First-principles data

Task: estimate the DFT-r2SCAN result for monoclinic ordered BaZn₀.₇₅Cd₀.₂₅OS in #8 (remark: doubtful: it includes the strain energy of another functional's geometry).
Answer: energy of mixing ΔE_mix (reference states: BaCdOS and BaZnOS, both in space group P63mc) 1.586 meV per atom